Simulation summary

formula; case; method; remark; total energy minus that of the bulk rutile (P42/mnm) phase [meV per cation]
a free-standing (001) film of 3 cation layers cut from brookite (Pbca) TiO2; indexed on a 9.2 × 5.4 × 5.1 Å cell, bare; r²SCAN on r²SCAN+rVV10 geometries; "not checked against measurements; it may have no barrier to the lower form; these methods wrongly put other TiO2 phases below rutile; only metastable"; 639.1